Calculated properties

crystal  space group  functional  remark  result
tetragonal CdSnZn2Te4  I-4  PET-OMat-S (machine-learned potential)  doubtful: the cell is unstable against strain in DFT  shear modulus (Hill average) 6.67 GPa; Young's modulus (Hill average) 18.78 GPa; elastic constant C11 46.91 GPa; elastic constant C12 29.82 GPa; elastic constant C13 28.74 GPa; elastic constant C33 40.57 GPa
In6N2P2SbAs  P1  PBEsol  -  bulk modulus 72 GPa
EuMn2Bi2  P-3m1  HSE12s  not the ground state  magnetic moment 3.40 μB/atom
trigonal Sn2SSe2Te  P3m1  SCAN+rVV10  -  density of states within about 0.2 eV of the Fermi level 0.210 states/eV per atom
tetragonal KAg2PTe4  I-42m  CAM-B3LYP+SOC  doubtful  calculated band gap 3.73 eV
rhombohedral NaBa2AgBr6  R3  TASK  -  calculated band gap 5.16 eV
cubic ZnRh2  Fd-3m  OFR2  -  calculated band gap 0.00 eV
trigonal RbScSnBr6  P312  HSE03  -  calculated smallest direct gap 3.505 eV